Relaxed structures from a DFT study of Fe on Si's site at the Si core of the 90° Shockley partial in SiC (F-43m)

They can include metastable forms and reference structures, such as a clean host or a free molecule. Learned potentials proposed many of the starting structures, and made any amorphous part.

The defect in the dipole's cell (C288FeSi287, charge +2, net moment 4 μB), relaxed in r2SCAN:
576
Lattice="15.0888 -15.1411 0.0158 16.9147 15.1411 -0.0209 0 0 12.3218" pbc="T T T"
C 12.057 -10.417 0.011
C 17.401 -10.398 0.009
Si 13.837 -9.78 0.009
C 8.443 -7.888 0.016
C 13.824 -7.884 0.008
C 19.141 -7.872 0.008
Si 15.608 -7.255 0.007
Si 20.909 -7.251 0.006
Si 10.239 -7.248 0.008
C 15.642 -5.364 0.005
C 20.928 -5.38 0.009
Si 22.701 -4.781 0.023
Si 6.607 -4.708 0.009
Si 12.084 -4.721 0.006
Si 17.431 -4.735 0.004
C 22.753 -2.898 0.023
C 27.849 -2.915 0.005
C 6.544 -2.805 0.003
C 12.174 -2.82 0.009
C 17.532 -2.846 0
Si 2.88 -2.206 0.002
Si 14.018 -2.203 0.006
C 2.627 -0.314 0.012
C 14.247 -0.313 0.012
Si 16.073 0.324 -0.004
Si 10.889 0.504 0.034
C 16.262 2.21 -0.002
C 27.272 2.156 0.004
Si 18.074 2.842 -0.006
Si 29.047 2.827 -0.008
C 18.148 4.732 -0.001
C 23.548 4.678 0.027
C 12.853 4.758 0.002
Si 25.352 5.323 0.003
Si 14.625 5.377 0
Si 19.948 5.351 0.003
C 9.342 7.249 -0.002
C 14.633 7.253 0.004
C 19.966 7.25 0.001
Si 11.107 7.86 0.019
Si 16.4 7.886 -0.002
Si 21.757 7.879 0.005
C 11.084 9.719 0.046
C 16.365 9.773 -0.006
C 21.736 9.786 -0.006
Si 12.83 10.359 0.004
Si 18.129 10.404 -0.01
Si 23.544 2.752 0.063
Si 24.524 -2.321 0.169
C 25.058 -0.499 0.604
Fe 8.706 0.478 1.237
C 26.594 -0.493 1.314
C 13.061 -12.936 1.545
Si 14.819 -12.295 1.547
C 14.743 -10.407 1.548
C 20.044 -10.378 1.54
Si 16.507 -9.769 1.547
C 11.13 -7.89 1.549
C 16.493 -7.885 1.546
C 21.781 -7.886 1.545
Si 12.928 -7.258 1.549
Si 18.263 -7.25 1.546
C 12.962 -5.353 1.549
C 18.292 -5.37 1.544
C 7.547 -5.312 1.548
Si 20.067 -4.752 1.546
Si 9.356 -4.673 1.525
Si 14.769 -4.733 1.546
C 20.147 -2.869 1.539
C 3.831 -2.822 1.549
C 14.868 -2.839 1.546
C 9.379 -2.722 1.49
Si 11.282 -2.175 1.529
Si 16.69 -2.208 1.538
C 22.168 -0.382 1.487
C 5.353 -0.287 1.549
C 16.917 -0.321 1.523
Si 3.458 0.348 1.532
Si 13.431 0.347 1.548
Si 18.752 0.31 1.496
Si 30.179 0.311 1.508
C 3.281 2.228 1.531
C 13.613 2.224 1.538
C 18.951 2.197 1.526
C 8.45 2.391 1.494
Si 20.791 2.801 1.531
Si 5.003 2.903 1.5
Si 15.412 2.852 1.537
Si 10.188 2.958 1.53
C 15.485 4.735 1.54
C 20.843 4.705 1.541
C 26.245 4.662 1.538
C 10.223 4.803 1.538
Si 6.708 5.402 1.518
Si 11.99 5.391 1.545
Si 17.271 5.366 1.539
C 22.665 7.245 1.548
C 17.288 7.257 1.539
Si 13.75 7.878 1.546
Si 19.07 7.884 1.538
C 13.717 9.752 1.547
C 19.042 9.783 1.533
Si 15.466 10.396 1.534
Si 20.821 10.415 1.532
C 15.378 12.282 1.521
Si 17.116 12.928 1.519
C 16.903 14.821 1.513
Si 11.131 -9.809 1.552
Si 23.549 -7.286 1.551
Si 7.543 -7.247 1.558
C 23.543 -5.442 1.559
Si 25.293 -4.833 1.624
Si 21.923 -2.271 1.552
Si 26.967 -2.328 1.553
Si 5.615 -2.187 1.552
C 11.569 -0.282 1.565
Si 26.271 2.723 1.55
Si 22.652 5.32 1.566
C 11.99 7.249 1.556
C 25.265 -2.992 1.714
C 24.384 2.105 1.655
Si 23.918 0.231 1.867
C 29.287 -0.336 3.008
Si 21.336 0.268 3.016
Si 27.405 0.264 2.96
Si 7.617 2.944 3.037
C 15.729 -12.927 3.085
Si 17.471 -12.279 3.086
C 12.054 -10.425 3.088
C 17.402 -10.402 3.086
Si 13.835 -9.784 3.086
Si 19.153 -9.759 3.083
C 8.441 -7.892 3.096
C 13.824 -7.888 3.086
C 19.136 -7.891 3.085
Si 15.607 -7.257 3.085
Si 20.897 -7.27 3.084
Si 10.235 -7.242 3.087
C 15.643 -5.367 3.083
C 20.904 -5.416 3.086
C 10.252 -5.309 3.079
Si 22.67 -4.842 3.092
Si 6.645 -4.675 3.092
Si 12.074 -4.711 3.086
Si 17.43 -4.736 3.082
C 22.675 -3.018 3.088
C 27.853 -2.901 3.1
C 12.143 -2.802 3.088
C 17.529 -2.849 3.078
C 6.631 -2.71 3.09
Si 2.878 -2.208 3.083
Si 14.006 -2.199 3.084
Si 19.322 -2.224 3.075
Si 8.529 -2.138 3.077
C 2.656 -0.309 3.076
C 8.876 -0.273 3.128
C 14.236 -0.31 3.087
C 19.537 -0.336 3.053
Si 0.83 0.325 3.065
Si 16.079 0.325 3.071
Si 10.772 0.404 3.107
Si 5.889 0.493 3.09
C 16.267 2.21 3.072
C 21.654 2.154 3.094
C 27.248 2.162 3.063
C 5.871 2.303 3.072
C 10.993 2.265 3.078
Si 18.079 2.839 3.069
Si 29.036 2.817 3.058
Si 12.784 2.87 3.082
C 12.842 4.743 3.085
C 18.152 4.732 3.076
C 23.544 4.676 3.127
C 7.582 4.794 3.072
Si 25.352 5.318 3.086
Si 9.346 5.41 3.076
Si 14.619 5.369 3.082
Si 19.953 5.351 3.08
C 14.63 7.248 3.084
C 9.339 7.257 3.084
C 19.974 7.258 3.078
Si 11.11 7.855 3.102
Si 16.398 7.884 3.079
Si 21.768 7.889 3.084
C 11.093 9.704 3.129
C 16.364 9.772 3.075
C 21.758 9.815 3.074
Si 12.83 10.362 3.093
Si 18.128 10.403 3.071
C 18.038 12.297 3.061
Si 14.47 12.917 3.053
Si 23.532 2.752 3.184
Si 24.356 -2.345 3.266
C 23.842 -0.513 3.731
C 22.3 -0.502 4.402
C 26.737 -0.38 4.545
C 13.047 -12.94 4.619
Si 14.813 -12.3 4.624
C 14.739 -10.411 4.627
C 20.042 -10.373 4.629
Si 11.151 -9.788 4.629
Si 16.504 -9.772 4.626
C 11.14 -7.879 4.624
C 16.49 -7.888 4.625
C 21.779 -7.874 4.627
Si 7.542 -7.25 4.638
Si 12.934 -7.253 4.624
Si 18.259 -7.254 4.623
Si 23.548 -7.274 4.64
C 12.967 -5.352 4.62
C 18.286 -5.376 4.623
C 23.545 -5.424 4.645
C 7.546 -5.317 4.635
Si 20.06 -4.764 4.623
Si 9.36 -4.688 4.636
Si 14.772 -4.732 4.621
C 20.132 -2.892 4.619
C 3.825 -2.828 4.622
C 9.386 -2.754 4.646
C 14.873 -2.839 4.616
Si 21.905 -2.327 4.61
Si 26.962 -2.27 4.63
Si 5.6 -2.189 4.621
Si 11.279 -2.165 4.648
Si 16.69 -2.206 4.615
C 5.306 -0.286 4.626
C 16.913 -0.319 4.608
Si 13.419 0.347 4.634
Si 18.73 0.315 4.596
Si 30.159 0.309 4.566
Si 3.447 0.353 4.618
Si 8.413 0.533 4.636
C 3.277 2.232 4.614
C 13.625 2.225 4.619
C 18.939 2.203 4.612
C 8.451 2.337 4.622
Si 20.771 2.816 4.618
Si 26.341 2.803 4.636
Si 4.997 2.909 4.636
Si 15.42 2.851 4.615
Si 10.219 2.953 4.625
C 15.49 4.736 4.62
C 20.835 4.716 4.625
C 26.281 4.706 4.621
C 10.217 4.794 4.619
Si 22.645 5.331 4.648
Si 6.702 5.414 4.608
Si 11.992 5.389 4.63
Si 17.275 5.365 4.618
C 11.99 7.246 4.639
C 17.29 7.256 4.619
C 22.662 7.25 4.63
Si 13.752 7.875 4.627
Si 19.071 7.882 4.619
C 13.721 9.747 4.626
C 19.042 9.781 4.612
Si 15.467 10.399 4.614
Si 20.819 10.411 4.614
C 15.378 12.288 4.599
Si 17.118 12.93 4.598
C 16.905 14.823 4.577
Si 25.303 -4.82 4.683
C 25.28 -2.971 4.739
C 11.541 -0.266 4.664
C 24.558 2.139 4.74
Si 24.989 0.258 4.952
Si 21.507 0.259 6.045
Si 8.323 -2.181 6.14
C 7.788 -0.311 6.117
C 14.274 -0.313 6.149
C 19.621 -0.338 6.098
C 29.371 -0.339 6.122
Si 0.828 0.325 6.148
Si 16.083 0.325 6.144
Si 27.572 0.263 6.078
C 21.685 2.156 6.135
C 7.579 4.808 6.147
C 18.044 12.302 6.142
Si 14.477 12.909 6.141
C 15.722 -12.927 6.163
Si 17.463 -12.28 6.171
C 12.058 -10.418 6.17
C 17.401 -10.398 6.166
Si 13.838 -9.78 6.169
Si 19.149 -9.74 6.164
C 8.443 -7.89 6.178
C 13.824 -7.884 6.167
C 19.14 -7.87 6.162
Si 10.242 -7.255 6.167
Si 15.608 -7.254 6.166
Si 20.906 -7.245 6.165
C 15.642 -5.363 6.164
C 20.927 -5.376 6.167
C 10.272 -5.341 6.158
Si 22.7 -4.78 6.183
Si 6.6 -4.717 6.175
Si 12.087 -4.723 6.161
Si 17.43 -4.734 6.162
C 22.752 -2.897 6.183
C 27.851 -2.913 6.166
C 6.528 -2.817 6.171
C 12.184 -2.823 6.155
C 17.531 -2.844 6.157
Si 2.888 -2.205 6.169
Si 14.027 -2.2 6.157
Si 19.332 -2.22 6.15
C 2.668 -0.309 6.166
Si 6.049 0.378 6.207
C 16.271 2.212 6.155
C 27.273 2.156 6.164
C 5.883 2.261 6.16
C 11.078 2.364 6.163
Si 18.077 2.843 6.152
Si 23.543 2.751 6.224
Si 29.048 2.827 6.152
Si 12.834 2.913 6.165
Si 7.585 2.97 6.156
C 18.151 4.733 6.159
C 23.548 4.677 6.188
C 12.869 4.773 6.167
Si 25.352 5.321 6.165
Si 9.346 5.41 6.16
Si 14.634 5.386 6.163
Si 19.949 5.351 6.164
C 19.966 7.25 6.162
C 9.341 7.255 6.162
C 14.639 7.26 6.166
Si 11.108 7.864 6.182
Si 16.404 7.891 6.16
Si 21.755 7.877 6.167
C 11.084 9.722 6.208
C 16.369 9.778 6.155
C 21.732 9.783 6.157
Si 12.831 10.361 6.165
Si 18.133 10.408 6.153
Si 24.524 -2.32 6.33
Si 10.916 0.524 6.272
C 25.058 -0.498 6.765
Si 8.805 0.524 7.402
C 26.594 -0.492 7.474
C 9.414 -2.75 7.629
C 22.165 -0.381 7.648
C 13.062 -12.936 7.704
Si 14.82 -12.295 7.708
C 14.743 -10.407 7.708
C 20.032 -10.36 7.694
Si 11.133 -9.811 7.713
Si 16.507 -9.769 7.708
C 11.132 -7.894 7.71
C 16.492 -7.884 7.706
C 21.775 -7.869 7.704
Si 12.93 -7.259 7.708
Si 23.546 -7.279 7.715
Si 7.545 -7.245 7.721
Si 18.262 -7.248 7.705
C 12.965 -5.354 7.707
C 18.291 -5.368 7.703
C 23.543 -5.437 7.72
C 7.552 -5.307 7.71
Si 9.37 -4.684 7.678
Si 14.77 -4.731 7.705
Si 20.065 -4.748 7.707
C 20.145 -2.866 7.699
C 3.83 -2.82 7.716
C 14.871 -2.836 7.703
Si 21.922 -2.27 7.713
Si 26.968 -2.326 7.714
Si 5.607 -2.155 7.731
Si 11.332 -2.161 7.682
Si 16.692 -2.205 7.697
C 11.738 -0.295 7.725
C 16.922 -0.318 7.681
Si 3.48 0.346 7.725
Si 13.495 0.335 7.704
Si 18.754 0.312 7.656
Si 30.185 0.312 7.666
C 3.263 2.229 7.692
C 13.647 2.223 7.7
C 18.954 2.199 7.687
C 8.456 2.332 7.657
Si 26.271 2.722 7.711
Si 20.792 2.802 7.692
Si 4.975 2.918 7.687
Si 15.428 2.854 7.699
Si 10.21 2.968 7.697
C 15.495 4.739 7.702
C 20.844 4.707 7.702
C 26.245 4.661 7.699
C 10.222 4.808 7.704
Si 22.653 5.321 7.727
Si 6.692 5.424 7.682
Si 11.995 5.394 7.707
Si 17.277 5.369 7.7
C 22.667 7.246 7.71
C 11.991 7.251 7.718
C 17.292 7.26 7.7
Si 13.752 7.88 7.707
Si 19.072 7.887 7.7
C 13.718 9.754 7.708
C 19.044 9.785 7.695
Si 15.468 10.398 7.696
Si 20.822 10.421 7.696
C 15.38 12.284 7.682
Si 17.119 12.929 7.681
C 16.915 14.822 7.668
Si 25.294 -4.831 7.786
C 5.315 -0.262 7.765
C 24.383 2.105 7.816
C 25.265 -2.99 7.875
Si 23.917 0.232 8.028
C 9.132 -0.287 9.057
Si 27.406 0.265 9.12
C 15.722 -12.927 9.249
C 12.054 -10.425 9.25
C 17.399 -10.401 9.249
Si 13.836 -9.784 9.248
Si 19.148 -9.752 9.246
C 13.824 -7.887 9.248
C 19.133 -7.884 9.246
Si 15.608 -7.256 9.247
Si 20.894 -7.263 9.246
Si 10.238 -7.244 9.247
C 15.643 -5.365 9.246
C 20.902 -5.41 9.247
C 10.259 -5.316 9.236
Si 12.08 -4.713 9.246
Si 17.43 -4.735 9.245
C 22.674 -3.015 9.249
C 17.527 -2.847 9.241
C 6.656 -2.671 9.25
Si 2.873 -2.203 9.248
Si 14.021 -2.196 9.247
Si 19.321 -2.223 9.238
Si 8.605 -2.119 9.197
C 2.64 -0.308 9.248
C 19.535 -0.335 9.216
C 29.29 -0.336 9.166
Si 0.832 0.324 9.231
Si 16.097 0.326 9.24
Si 21.335 0.269 9.178
Si 10.883 0.357 9.236
C 11.02 2.243 9.221
C 16.278 2.212 9.238
C 27.249 2.162 9.223
C 5.823 2.36 9.227
Si 18.085 2.841 9.233
Si 29.037 2.817 9.22
Si 12.795 2.865 9.233
Si 7.571 2.975 9.192
C 12.847 4.741 9.243
C 18.157 4.734 9.238
C 7.578 4.819 9.21
Si 25.352 5.319 9.247
Si 9.342 5.417 9.237
Si 14.622 5.369 9.241
Si 19.956 5.355 9.242
C 14.631 7.247 9.245
C 9.339 7.263 9.245
C 19.978 7.262 9.24
Si 16.399 7.884 9.24
Si 21.772 7.897 9.245
C 16.364 9.771 9.236
C 21.767 9.825 9.235
Si 18.128 10.404 9.233
C 18.034 12.295 9.223
Si 14.471 12.917 9.214
Si 17.465 -12.282 9.253
C 8.443 -7.891 9.257
Si 22.669 -4.839 9.253
Si 6.655 -4.651 9.254
C 27.853 -2.9 9.261
C 12.162 -2.807 9.25
C 14.279 -0.309 9.261
Si 6.021 0.511 9.345
C 21.654 2.155 9.256
Si 23.532 2.753 9.345
C 23.545 4.677 9.289
Si 11.11 7.857 9.263
C 11.093 9.706 9.29
Si 12.83 10.363 9.254
Si 24.356 -2.344 9.427
C 23.841 -0.512 9.892
Si 8.126 0.528 10.354
C 22.3 -0.501 10.564
C 26.738 -0.38 10.705
Si 30.156 0.309 10.728
C 8.433 2.332 10.706
Si 10.181 2.921 10.742
C 16.896 14.822 10.739
C 13.045 -12.94 10.782
Si 14.811 -12.3 10.787
C 14.739 -10.41 10.79
C 20.034 -10.359 10.794
Si 11.151 -9.786 10.791
Si 16.505 -9.772 10.789
C 11.14 -7.876 10.788
C 16.49 -7.887 10.788
C 21.778 -7.87 10.785
Si 12.934 -7.251 10.788
Si 18.259 -7.254 10.787
Si 23.548 -7.272 10.8
Si 7.544 -7.244 10.797
C 12.967 -5.35 10.786
C 18.286 -5.376 10.786
C 23.545 -5.422 10.806
C 7.553 -5.308 10.793
Si 20.06 -4.764 10.786
Si 25.303 -4.82 10.844
Si 9.368 -4.683 10.786
Si 14.772 -4.731 10.786
C 20.132 -2.892 10.782
C 3.823 -2.83 10.781
C 9.416 -2.755 10.783
C 14.873 -2.838 10.786
Si 21.905 -2.327 10.772
Si 26.963 -2.27 10.791
Si 5.594 -2.151 10.785
Si 11.294 -2.175 10.804
Si 16.691 -2.206 10.782
C 5.213 -0.278 10.834
C 11.573 -0.279 10.83
C 16.915 -0.319 10.783
Si 3.444 0.34 10.8
Si 13.443 0.346 10.797
Si 18.731 0.315 10.764
C 3.265 2.23 10.782
C 13.627 2.223 10.78
C 18.94 2.203 10.778
Si 20.772 2.817 10.781
Si 26.342 2.803 10.797
Si 4.981 2.92 10.777
Si 15.421 2.851 10.776
C 15.489 4.735 10.781
C 20.837 4.717 10.787
C 26.281 4.707 10.782
C 10.214 4.776 10.768
Si 22.646 5.334 10.809
Si 6.698 5.417 10.761
Si 11.983 5.38 10.783
Si 17.274 5.365 10.779
C 11.988 7.24 10.798
C 17.29 7.255 10.779
C 22.665 7.254 10.79
Si 13.749 7.871 10.786
Si 19.071 7.883 10.779
C 13.719 9.744 10.787
C 19.042 9.78 10.772
Si 15.465 10.396 10.775
Si 20.82 10.417 10.772
C 15.375 12.286 10.761
Si 17.114 12.929 10.759
C 25.28 -2.97 10.899
C 24.559 2.14 10.901
Si 24.989 0.259 11.112
C 7.941 -0.319 12.008
Si 21.509 0.259 12.207
Si 27.57 0.263 12.24
C 15.72 -12.927 12.329
Si 17.463 -12.28 12.328
Si 19.152 -9.742 12.328
C 10.265 -5.328 12.323
Si 8.347 -2.153 12.251
Si 19.333 -2.221 12.314
C 19.623 -0.339 12.262
C 29.368 -0.34 12.284
Si 0.812 0.323 12.315
Si 6.113 0.387 12.309
C 21.686 2.156 12.297
C 5.892 2.262 12.299
C 11.03 2.327 12.305
Si 7.603 2.949 12.271
Si 12.81 2.897 12.313
C 7.582 4.801 12.29
Si 9.346 5.401 12.309
C 18.038 12.296 12.303
Si 14.475 12.908 12.302
